Computed values

[PBE0-D3(BJ)] gas-phase reaction BMe2(SiCl3) → BMe2 + SiCl3: B-Si bond length to the leaving ligand in the reactant = 2.021 angstrom, Wiberg-Mayer bond order to the leaving group (total) = 0.88, relaxed force constant of the breaking bond = 200 N/m, Q_Bader(L), L = leaving ligand, reactant geometry = 0.35 e, electronic dissociation energy with fragments kept at their geometries in the reactant = 372 kJ/mol